DFT results

Task: estimate the r²SCAN-D4//ωB97X-D3(BJ) result for gaseous Rh(EtCp)2⁻ (triplet, anion of: bis(ethylcyclopentadienyl)rhodium) (remark: a ground state's spin is unsure).
Answer: electronic energy of the singlet state with respect to the triplet state 0.02 eV

Task: estimate the LAK on r²SCAN geometries result for an O atom (bonded to 1 In, 2 Ga and 1 Zn; 2.65 Å from the defect) at an O vacancy holding one H (charge +1; as H on metal; the missing O was bonded to 3 In and 1 Zn; nearest metals Zn at 1.8 Å, In at 2.2 Å, In at 2.3 Å, In at 2.5 Å and Zn at 3.0 Å) in amorphous InGaZnO<sub>4</sub> (remark: such values missed their lab check; a learned potential made the glass).
Answer: C_Q(¹⁷O) 1.34 MHz

Task: estimate the r²SCAN+rVV10 result for the 180° domain wall on (110) in polar orthorhombic (Pca21) HfO2 (with the tetragonal pattern reversed and the polar layers in register) (remark: not checked against measurements).
Answer: domain wall formation energy per unit area 171.3 mJ/m², domain-wall migration barrier for a one-step shift of the whole wall, with O staying in its cation tetrahedron 688.2 mJ/m², critical field for rigid domain-wall motion at 0 K with oxygen remaining in its cation tetrahedron 44 MV/cm, polarization jump across the domain wall, O kept within its cation tetrahedron 108.0 μC/cm² and expansion perpendicular to the domain wall -7 pm

Task: estimate the B3LYP-D4/C-PCM result for the transition state of the first step in aqueous-phase Si-O cleavage of the SiO<sub>2</sub> model compound Si(OSiH<sub>3</sub>)(OH)F-OSiH<sub>3</sub> by F⁻ (3 further explicit waters, etchant at 1 mol/L, associative path; at this point: Si-F forms).
Answer: silicon–oxygen separation along the bond to the leaving group 1.627 Å, magnitude of the unstable-mode frequency 147 cm^-1, internuclear distance of the nascent Si–F bond 2.369 Å and angle of the bond being formed to the leaving-group bond 81 deg